Simulation summary

When one CH4 molecule on free-standing graphene with a ten-atom hole (two fused rings) whose 8 rim atoms each carry one H is calculated with HSE06-D3(BJ) on r2SCAN+rVV10 geometries (remark: r2SCAN+rVV10 missed its lab check on the few such cases measured; partly strain, at r2SCAN+rVV10's lattice constant), the ΔE (free gas → permeation TS) is 0.55 eV and the energy barrier Eb for crossing the membrane from the physisorption well is 0.70 eV.